DFT results

Within rev-vdW-DF2, surface-bound Ta(C2H4)(CH3)3Cl on aluminum-terminated Al3Ta(110) is found to have a Ta-H bond length of the adsorbed species of 2.23 Å and a Ta-Cl bond length of the adsorbed species of 2.63 Å.